crystal	space group	case	method	remark	e²qQ/h of ²⁷Al [MHz]	∫(ρ↑ − ρ↓) dV over the atom's Voronoi cell [electrons]
theta-Al2O3	C2/m	Vac_O–Vac_Al center, charge +2, spin 3/2, on the Al site with 4 O at a mean 1.77 Å and the O site with 3 Al at a mean 1.83 Å, about Cs symmetry, nucleus: Al with 6 O at 1.85 to 1.93 Å, part of the defect, 3.52 Å from the atom with the most spin	r2SCAN on HSE06 geometries	the ground state is unsure	-6.47	-0.017
wurtzite AlN	P63mc	P on N's site, charge +3, spin 1/2, about C1 symmetry, nucleus: Al with 4 N at 1.87 to 1.91 Å, 4.97 Å from the atom with the most spin	PBEsol on HSE06 geometries	a lower, rearranged state exists	-3.58	0.008